We ran HSE06 on Ge on Ga's site with added H near the interface of amorphous SiO2 on amorphous InGaZnO4 (2.5 Å into the amorphous InGaZnO4 from interface 1) (remark: one site in one model; not checked against measurements) and found that its Eb(H) referenced to H interstitial 6.0 Å inside a-InGaZnO4, bound > 0, EF = EV of a-InGaZnO4 is -0.32 eV, its E_bind (> 0 if bound) relative to interstitial H 6.0 Å into amorphous InGaZnO4, EF at mid-gap (a-InGaZnO4) is -0.32 eV and its Eb(H) referenced to H interstitial 6.0 Å inside a-InGaZnO4, bound > 0, EF = EC of a-InGaZnO4 is -0.32 eV.